Computed values

Si: the Si(001) surface with 3 N and 2 H added, structure 6e6f18 / r²SCAN / E − E_initial -2.97 eV